rev-vdW-DF2 predicts that a single indium solute atom on a substitutional site 2.5 Å below the (111) surface of molybdenum (remark: this method missed its lab check on pure metals) has a formation energy of substitutional In at the Mo site relative to InH<sub>3</sub>(g) − 3/2 H<sub>2</sub>(g) and Mo(s) of -0.51 eV and an energy of segregation from the corresponding site 5.2 Å deep to this site (negative if favorable) of 0.12 eV.
RPBE on rescaled rev-vdW-DF2 geometries gives a single Sb-for-Si substitution in the top atomic plane of the Si/Ti-terminated C54-TiSi<sub>2</sub>(131) slab (unit cell with a < b < c) (remark: the same calculation in rev-vdW-DF2 missed its lab check on pure metals) a formation energy of substitutional Sb at the Si site relative to SbH<sub>3</sub>(g) − 3/2 H<sub>2</sub>(g) and Si(s) of -1.43 eV and an energy of segregation from the corresponding site 4.6 Å deep to this site (negative if favorable) of -1.55 eV.
PBEsol on r2SCAN geometries predicts that V on Nb's site in amorphous Ni60Nb40 (mean over sites) (remark: not checked against measurements; a learned potential made the glass; only 2 sites gave a value) has a substitution energy relative to bulk V and bulk Nb of 0.44 eV.
PBEsol on r2SCAN geometries gives substitutional La on the Cu site in amorphous Cu<sub>50</sub>Ta<sub>50</sub> (averaged over sites) (remark: not checked against measurements; a learned potential made the glass; only 2 sites gave a value) a substitution energy relative to bulk La and bulk Cu of 2.19 eV.
RPBE on rescaled rev-vdW-DF2 geometries gives a single W-for-Si substitution 2.6 Å under the mixed Si–Ti termination of Ti<sub>5</sub>Si<sub>3</sub>(0001) (remark: the same calculation in rev-vdW-DF2 missed its lab check on pure metals) an E<sub>f</sub>(W_Si) with respect to solid W and Si of 2.79 eV.
rev-vdW-DF2 gives one Ga atom filling a single Si vacancy in the uppermost plane of the Ni/Si-terminated NiSi (010) facet (indexed with b < a < c) (remark: this method missed its lab check on pure metals) a formation energy of substitutional Ga at the Si site relative to GaH<sub>3</sub>(g) − 3/2 H<sub>2</sub>(g) and Si(s) of -1.69 eV and an energy of segregation from the corresponding site 5.0 Å deep to this site (negative if favorable) of -0.48 eV.
rev-vdW-DF2 gives one Mg atom filling a single Ti vacancy 5.1 Å beneath the Si/Ti-terminated (210) facet of TiSi (lattice parameters b < c < a) (remark: this method missed its lab check on pure metals) an E<sub>f</sub>(Mg_Ti) with respect to solid Mg and Ti of 2.30 eV.
BEEF-vdW on rescaled rev-vdW-DF2 geometries gives hafnium incorporated at one Si lattice site 0.4 Å beneath the ZrSi<sub>2</sub>(021) surface (Si-terminated) (c < a < b setting) (remark: the same calculation in rev-vdW-DF2 missed its lab check on pure metals) an E<sub>f</sub>(Hf_Si) with respect to solid Hf and Si of 1.59 eV and an energy of segregation from the corresponding site 5.3 Å deep to this site (negative if favorable) of -0.63 eV.
RPBE on rescaled rev-vdW-DF2 geometries gives Br substituting for one N atom in the first atomic plane of the N-terminated (10-11) surface of TaN in the ε phase (Br moves off-site on relaxation) (remark: the same calculation in rev-vdW-DF2 missed its lab check on pure metals) an E<sub>sub</sub>(Br_N), Br from HBr(g) less ½ H<sub>2</sub>, N to NH<sub>3</sub>(g) less 3/2 H<sub>2</sub> of -0.19 eV and an energy of segregation from the corresponding site 4.8 Å deep to this site (negative if favorable) of -7.74 eV.
rev-vdW-DF2 gives substitutional Nb at the W site 1.2 Å below the Si-terminated (112) surface of tetragonal WSi<sub>2</sub> (remark: this method missed its lab check on pure metals) an E<sub>f</sub>(Nb_W) with respect to solid Nb and W of -0.55 eV and an energy of segregation from the corresponding site 5.1 Å deep to this site (negative if favorable) of -0.21 eV.
BEEF-vdW on rescaled rev-vdW-DF2 geometries gives one Nb atom filling a single Ir vacancy 4.4 Å beneath the Al/Ir-terminated (110) facet of IrAl (remark: the same calculation in rev-vdW-DF2 missed its lab check on pure metals) an E<sub>f</sub>(Nb_Ir) with respect to solid Nb and Ir of 2.64 eV.
RPBE on r2SCAN geometries gives substitutional K on the Ti site in amorphous Ti<sub>38</sub>B<sub>25</sub>N<sub>37</sub> (averaged over sites) (remark: not checked against measurements; a learned potential made the glass) a substitution energy relative to bulk K and bulk Ti of 4.13 eV.
r2SCAN+rVV10 on rescaled rev-vdW-DF2 geometries gives a single Ag-for-Si substitution 0.4 Å under the terminating Sc plane of ScSi(010) (c < a < b setting) (remark: the same calculation in rev-vdW-DF2 missed its lab check on pure metals) an E<sub>f</sub>(Ag_Si) with respect to solid Ag and Si of 1.45 eV and an energy of segregation from the corresponding site 5.4 Å deep to this site (negative if favorable) of -0.38 eV.
PBEsol on r2SCAN geometries predicts that substitutional Pt on the Ti site in amorphous Ti<sub>47</sub>N<sub>33</sub>O<sub>20</sub> (averaged over sites) (remark: not checked against measurements; a learned potential made the glass) has a substitution energy relative to bulk Pt and bulk Ti of 3.88 eV.
r²SCAN predicts that Zn on W's site in amorphous Ru46W28N26 (mean over sites) (remark: not checked against measurements; a learned potential made the glass; only 2 sites gave a value) has a substitution energy relative to bulk Zn and bulk W of 0.91 eV.
RPBE on r2SCAN geometries gives substitutional B on the Ni site in amorphous Ni<sub>50</sub>Ta<sub>50</sub> (averaged over sites) (remark: not checked against measurements; a learned potential made the glass; only 2 sites gave a value) a substitution energy relative to bulk B and bulk Ni of 0.26 eV.
RPBE on r2SCAN geometries predicts that substitutional Au on the Ta site in amorphous Ni<sub>50</sub>Ta<sub>50</sub> (averaged over sites) (remark: not checked against measurements; a learned potential made the glass; only 2 sites gave a value) has a substitution energy relative to bulk Au and bulk Ta of 0.03 eV.
r²SCAN gives substitutional Pt on the Ta site in amorphous TaC (averaged over sites) (remark: not checked against measurements; a learned potential made the glass) a substitution energy relative to bulk Pt and bulk Ta of 2.07 eV.
r2SCAN+rVV10 on rescaled rev-vdW-DF2 geometries predicts that a single Ir-for-Al substitution in the terminating Al plane of Al<sub>3</sub>Ta(110) (remark: the same calculation in rev-vdW-DF2 missed its lab check on pure metals) has an E<sub>f</sub>(Ir_Al) with respect to solid Ir and Al of 0.24 eV and an energy of segregation from the corresponding site 5.3 Å deep to this site (negative if favorable) of 0.31 eV.
r²SCAN gives Sb on W's site in amorphous W39Si23N38 (mean over sites) (remark: not checked against measurements; a learned potential made the glass) a substitution energy relative to bulk Sb and bulk W of 1.89 eV.
r²SCAN gives Sn on Ta's site in amorphous Ir45Ta55 (mean over sites) (remark: not checked against measurements; a learned potential made the glass; only 2 sites gave a value) a substitution energy relative to bulk Sn and bulk Ta of 0.88 eV.
RPBE on rescaled rev-vdW-DF2 geometries gives substitutional Hf replacing one Ti atom at a depth of 2.2 Å beneath the TiN(100) surface (remark: the same calculation in rev-vdW-DF2 missed its lab check on pure metals) an E<sub>f</sub>(Hf_Ti) with respect to solid Hf and Ti of 0.42 eV and an energy of segregation from the corresponding site 4.2 Å deep to this site (negative if favorable) of 0.23 eV.
r²SCAN predicts that substitutional Zr on the Ti site in amorphous Ti<sub>42</sub>Si<sub>8</sub>N<sub>50</sub> (averaged over sites) (remark: not checked against measurements; a learned potential made the glass) has a substitution energy relative to bulk Zr and bulk Ti of 0.09 eV.
r2SCAN+rVV10 on rescaled rev-vdW-DF2 geometries predicts that palladium incorporated at one Si lattice site 0.4 Å beneath the TaSi<sub>2</sub>(10-12) surface (Si-terminated) (remark: the same calculation in rev-vdW-DF2 missed its lab check on pure metals) has an E<sub>f</sub>(Pd_Si) with respect to solid Pd and Si of 0.69 eV and an energy of segregation from the corresponding site 4.2 Å deep to this site (negative if favorable) of -0.68 eV.
r²SCAN gives substitutional B on the Ni site in amorphous Ni<sub>60</sub>Nb<sub>40</sub> (averaged over sites) (remark: not checked against measurements; a learned potential made the glass; only 2 sites gave a value) a substitution energy relative to bulk B and bulk Ni of -0.21 eV.
RPBE on r2SCAN geometries gives substitutional Mg on the Nb site in amorphous NbN (averaged over sites) (remark: not checked against measurements; a learned potential made the glass) a substitution energy relative to bulk Mg and bulk Nb of 0.53 eV.
RPBE on rescaled rev-vdW-DF2 geometries predicts that palladium incorporated at one Si lattice site 1.4 Å beneath the NiSi<sub>2</sub>(111) surface (Si-terminated) (remark: the same calculation in rev-vdW-DF2 missed its lab check on pure metals) has an E<sub>f</sub>(Pd_Si) with respect to solid Pd and Si of -0.13 eV and an energy of segregation from the corresponding site 4.6 Å deep to this site (negative if favorable) of 0.41 eV.
RPBE on r2SCAN geometries predicts that substitutional Y on the Ta site in amorphous Ta<sub>4</sub>N (averaged over sites) (remark: not checked against measurements; a learned potential made the glass) has a substitution energy relative to bulk Y and bulk Ta of 1.22 eV.
PBEsol on r2SCAN geometries predicts that substitutional Pd on the W site in amorphous Ta<sub>40</sub>W<sub>35</sub>Si<sub>25</sub> (averaged over sites) (remark: not checked against measurements; a learned potential made the glass; only 2 sites gave a value) has a substitution energy relative to bulk Pd and bulk W of -0.64 eV.
BEEF-vdW on rescaled rev-vdW-DF2 geometries predicts that a single rhodium solute atom on a substitutional site 1.8 Å below the (100) surface of copper (remark: the same calculation in rev-vdW-DF2 missed its lab check on pure metals) has an E<sub>f</sub>(Rh_Cu) with respect to solid Rh and Cu of -0.02 eV and an energy of segregation from the corresponding site 5.4 Å deep to this site (negative if favorable) of 0.07 eV.
BEEF-vdW on rescaled rev-vdW-DF2 geometries gives gallium incorporated substitutionally at one lattice site 1.7 Å into ferromagnetic nickel from its (100) surface (remark: the same calculation in rev-vdW-DF2 missed its lab check on pure metals) a substitution energy of Ga for Ni (Ga referenced to gas-phase GaH<sub>3</sub> minus 3/2 H<sub>2</sub>, Ni to ferromagnetic bulk Ni) of -2.29 eV and an energy of segregation from the corresponding site 5.2 Å deep to this site (negative if favorable) of 0.06 eV.
PBEsol on r2SCAN geometries predicts that substitutional Zn on the W site in amorphous W<sub>50</sub>Si<sub>20</sub>N<sub>30</sub> (averaged over sites) (remark: not checked against measurements; a learned potential made the glass; the glass settled further at some sites) has a substitution energy relative to bulk Zn and bulk W of 1.15 eV.